Calculated properties

Crystal; Space group; Method; Remark; Mean altermagnetic splitting in HSE06 [eV]
rutile molybdenum(IV) oxide; -; a test of r²SCAN+U's magnetic order (no splitting calculated); -; 0.000
MnAsO₄ (manganese(III) arsenate); C2/c; a test of r²SCAN+U's magnetic order (no splitting calculated); -; 0.000
Cu₂PO₄F; Fddd; a study of an altermagnet's splitting in HSE06 (with r²SCAN's k-mesh correction); from a coarse k-mesh; 0.068
TcNbO₄; P2₁; a study of an altermagnet's splitting in HSE06 (with r²SCAN's k-mesh correction); from a coarse k-mesh; 0.123
NiTeO3; Pnma; a study of an altermagnet's splitting in HSE06 (with r²SCAN+U's k-mesh correction); -; 0.027
MnN (manganese mononitride); Cccm; a test of r²SCAN's magnetic order (no splitting calculated); -; 0.000
MnZnF₄; P2₁/c; a test of r²SCAN+U's magnetic order (no splitting calculated); -; 0.000
Mg₃CuO₄; C2/m; a test of r²SCAN's magnetic order (no splitting calculated); -; 0.000
Na2GeVO5; P4/nmm; a test of r²SCAN+U's magnetic order (no splitting calculated); -; 0.000
MnBeO₂; Pna2₁; a study of an altermagnet's splitting in HSE06 (with r²SCAN's k-mesh correction); from a coarse k-mesh; 0.014
Tl2CuMnFeS4; P4222; a study of an altermagnet's splitting in HSE06 (with r²SCAN+rVV10's k-mesh correction); from a coarse k-mesh; 0.055
CoCrO₅As; C2/c; a study of an altermagnet's splitting in HSE06 (with r²SCAN's k-mesh correction); from a coarse k-mesh; 0.091
Na2WCl6; P21/c; a test of r²SCAN+rVV10's magnetic order (no splitting calculated); -; 0.000
Fe₂GeS₄ (iron thiogermanate); I4̄2m; a study of an altermagnet's splitting in HSE06 (with r²SCAN's k-mesh correction); -; 0.116
Mn2OCl2; Fddd; a study of an altermagnet's splitting in HSE06 (with r²SCAN+U+rVV10's k-mesh correction); -; 0.091
melanothallite (Cu₂OCl₂); -; a test of r²SCAN+rVV10's magnetic order (no splitting calculated); -; 0.000
FeAlO2(OH)2; Fdd2; a study of an altermagnet's splitting in HSE06 (with r²SCAN+rVV10's k-mesh correction); from a coarse k-mesh; 0.103
CuNa₂SiO₄; P4₂/m; a test of r²SCAN's magnetic order (no splitting calculated); -; 0.000
BaRuO2N; Cmcm; a test of r²SCAN+rVV10's magnetic order (no splitting calculated); -; 0.000
CoLiCl₃; R3c; a study of an altermagnet's splitting in HSE06 (with r²SCAN's k-mesh correction); from a coarse k-mesh; 0.025
FeRbBrCl₂; Ibam; a study of an altermagnet's splitting in HSE06 (with r²SCAN's k-mesh correction); from a coarse k-mesh; 0.060
Fe₂ZnRb₂S₄; P4₂/nnm; a study of an altermagnet's splitting in HSE06 (with r²SCAN's k-mesh correction); from a coarse k-mesh; 0.126
VMn₂Br₆; Pnnm; a study of an altermagnet's splitting in HSE06 (with r²SCAN+U+rVV10's k-mesh correction); from a coarse k-mesh; 0.011
Rb2Cu3AlF12; C2; a study of an altermagnet's splitting in HSE06 (with r²SCAN's k-mesh correction); from a coarse k-mesh; 0.102